Within r2SCAN on HSE06 geometries, a rhodium-for-indium substitution in c-In₂O₃ (charge +1, spin 1/2, on the In site with 6 O at a mean 2.18 Å, about Ci symmetry, nucleus: O with 4 In at 2.11 to 2.24 Å, 4.06 Å from the atom with the most spin, mean of 2 alike) is found to have a quadrupole coupling eQVzz/h of ¹⁷O of -1.61 MHz and a net spin on the atom (in its Voronoi cell) of 0.018 electrons.
A tellurium-for-oxygen substitution in alpha-quartz SiO₂ (P3₂21, no. 154) (charge +1, spin 1/2, about C1 symmetry, nucleus: O with 2 Si at 1.62 to 1.63 Å, 3.12 Å from the atom with the most spin) was studied in r2SCAN on HSE06 geometries, where its quadrupole coupling eQVzz/h of ¹⁷O equals -5.14 MHz and its net spin on the atom (in its Voronoi cell) equals 0.050 electrons.
Within r2SCAN on HSE06 geometries, a pair made of a hafnium-for-yttrium substitution and a zirconium-for-yttrium substitution in cubic Y₂O₃ (Ia3̄, no. 206) (charge +1, spin 1/2, on the Y site with 6 O at a mean 2.28 Å and the Y site with 6 O at a mean 2.28 Å, about C1 symmetry, nucleus: O with 4 Y at 2.23 to 2.30 Å, 4.45 Å from the atom with the most spin) is found to have a quadrupole coupling eQVzz/h of ¹⁷O of -0.82 MHz and a net spin on the atom (in its Voronoi cell) of 0.054 electrons.
A pair made of a barium-for-hafnium substitution and a niobium-for-hafnium substitution in baddeleyite-type HfO₂ (charge 0, spin 1/2, about C1 symmetry, nucleus: O with 3 Hf at 2.05 to 2.12 Å, 2.66 Å from the atom with the most spin) was studied in r2SCAN on HSE06 geometries (remark: this charge is never the stable one), where its quadrupole coupling eQVzz/h of ¹⁷O equals -0.52 MHz and its net spin on the atom (in its Voronoi cell) equals 0.028 electrons.
A pair made of a carbon-for-oxygen substitution and a magnesium-for-gallium substitution in beta-Ga₂O₃ (C2/m, no. 12) (charge 0, spin 1/2, on the O site with 3 Ga at a mean 1.91 Å and the Ga site with 6 O at a mean 2.00 Å, about C1 symmetry, nucleus: O with 1 C at 1.42 Å and 2 Ga at 1.91 to 2.17 Å, 1.42 Å from the atom with the most spin) was studied in r2SCAN on HSE06 geometries, where its quadrupole coupling eQVzz/h of ¹⁷O equals -7.52 MHz and its net spin on the atom (in its Voronoi cell) equals 0.126 electrons.
Within r2SCAN on HSE06 geometries, a pair made of a chlorine-for-oxygen substitution and fluorine in an interstitial position in monoclinic ZrO₂ (P2₁/c, no. 14) (charge +1, spin 1/2, on the O site with 3 Zr at a mean 2.09 Å, about C1 symmetry, nucleus: O with 3 Zr at 2.05 to 2.16 Å, 4.6 Å from the atom with the most spin) (remark: this charge is never the stable one) is found to have a quadrupole coupling eQVzz/h of ¹⁷O of -0.79 MHz and a net spin on the atom (in its Voronoi cell) of 0.051 electrons.
Within r2SCAN on HSE06 geometries, a pair made of a silicon-on-hafnium antisite defect and a hafnium vacancy in HfSiO₄ (I4₁/amd, no. 141) (charge 0, spin 1, about C1 symmetry, nucleus: O with 1 Si at 1.70 Å and 1 Hf at 2.37 Å, with the most spin) is found to have a quadrupole coupling eQVzz/h of ¹⁷O of -13.1 MHz and a net spin on the atom (in its Voronoi cell) of 0.798 electrons.
Within r2SCAN on HSE06 geometries, a pair made of a gallium-for-aluminum substitution and the oxygen self-interstitial in sapphire (Al₂O₃) (charge +1, spin 1/2, about C1 symmetry, nucleus: O with 3 Al at 1.87 to 2.01 Å and 1 Ga at 2.06 Å, 3.39 Å from the atom with the most spin) is found to have a quadrupole coupling eQVzz/h of ¹⁷O of 2.41 MHz and a net spin on the atom (in its Voronoi cell) of 0.037 electrons.
Within hybrid DFT (HSE06), a pair made of substitutional germanium and substitutional oxygen in C (Fd3̄m, no. 227) (charge -1, spin 1/2, about C1 symmetry, nucleus: O with 1 C at 1.31 Å and 1 Ge at 1.71 Å, part of the defect, 1.88 Å from the atom with the most spin) (remark: the sign means little, as η is near 1) is found to have a quadrupole coupling eQVzz/h of ¹⁷O of -9.15 MHz and a field-gradient asymmetry η of 0.98.
A pair made of a gallium-for-hafnium substitution and a nitrogen-for-oxygen substitution in ordered Hf₀.₅Zr₀.₅O₂ (Pc, no. 7) (polar orthorhombic phase, Hf and Zr in alternate (001) planes, charge +3, spin 1/2, on the O site with 1 Hf and 2 Zr at a mean 2.11 Å, about C1 symmetry, nucleus: O with 1 N at 1.30 Å, 1 Zr at 2.20 Å and 1 Hf at 2.42 Å, 1.3 Å from the atom with the most spin) was studied in r2SCAN on HSE06 geometries, where its quadrupole coupling eQVzz/h of ¹⁷O equals -11.3 MHz and its net spin on the atom (in its Voronoi cell) equals 0.254 electrons.
A pair made of a sodium-for-magnesium substitution and an oxygen vacancy in B1 MgO (charge 0, spin 1/2, about C4v symmetry, nucleus: O with 6 Mg at 2.09 to 2.14 Å, 3.67 Å from the atom with the most spin, mean of 4 alike) was studied in r2SCAN on HSE06 geometries (remark: the sign means little, as η is near 1), where its quadrupole coupling eQVzz/h of ¹⁷O equals -0.60 MHz.
Mg on Ti's site next to Mg on Ti's site in rutile TiO2 (P42/mnm) (charge -1, spin 1/2, about C1 symmetry, nucleus: O with 1 O at 1.32 Å, 1 Mg at 2.07 Å and 1 Ti at 2.16 Å, with the most spin) was studied in DD-PBE0 on HSE06 geometries (remark: this charge is never the stable one; the sign means little, as η is near 1), where its quadrupole coupling eQVzz/h of ¹⁷O equals -14.0 MHz.
Within r2SCAN on HSE06 geometries, a silver-for-germanium substitution in rutile GeO₂ (charge 0, spin 1/2, about D2h symmetry, nucleus: O with 2 Ge at 1.82 Å and 1 Ag at 2.05 Å, 2.05 Å from the atom with the most spin, mean of 2 alike) is found to have a quadrupole coupling eQVzz/h of ¹⁷O of 8.34 MHz and a net spin on the atom (in its Voronoi cell) of 0.173 electrons.
A pair made of a fluorine-for-oxygen substitution and a nitrogen-for-oxygen substitution in zircon (ZrSiO₄) (charge -1, spin 1/2, about Cs symmetry, nucleus: O with 1 Si at 1.61 Å and 2 Zr at 2.19 to 2.21 Å, 2.21 Å from the atom with the most spin, mean of 2 alike) was studied in hybrid DFT (HSE06) (remark: this charge is never the stable one; the sign means little, as η is near 1), where its quadrupole coupling eQVzz/h of ¹⁷O equals -2.74 MHz and its field-gradient asymmetry η equals 0.93.